Computed values

crystal	case	theory	remark	result
H-terminated Ge(100)-(2×1) (one H per dimer atom)	Si atom (in Cl3Si; bonded to 3 Cl, and to Ge of the surface) of the adsorbed product of the step Ge-H* + SiCl4 → Ge-SiCl3* + HCl, surface coverage 0.78 nm⁻²	r2SCAN ΔSCF on r2SCAN+rVV10 geometries	its lab check passed, but had no case like this; the product may have lower forms	Si 2p3/2 core-level binding energy (CLBE, from the surface's pre-adsorption vacuum level, aligned to one measured peak) 106.96 eV
bond scission in Ta(CH3)2(NH)Cl* to give Ta(CH3)2Cl* and NH* on the N-terminated ε-TaN(10-11) slab	-	optB88-vdW//rev-vdW-DF2	this method puts whole depositions too far uphill	surface reaction energy ΔE, each adsorbate in its own cell 0.27 eV
bare GeO2(110) in the rutile structure	ordered monolayer of the phosphonic acid C4H11O3P (R-PO(OH)2 → RPO3H* + H*, R = butyl, H* on a surface anion), 2.8 molecules per square nanometre, with 1 in the computational cell	optB88-vdW on rev-vdW-DF2 geometries	not checked against measurements; sensitive to the slab's thickness	monolayer formation energy per molecule from the uncoated substrate and the vapor (negative values favorable) -3.47 eV
normal spinel magnesium aluminate	Zr_Al	G0W0@r2SCAN + r2SCAN relaxation energies	less sure for a partly filled d or f shell; the host's gap may be too narrow; not converged with the cell's size; not checked against measurements	transition level ε(1+/0) measured from the VBM 6.55 eV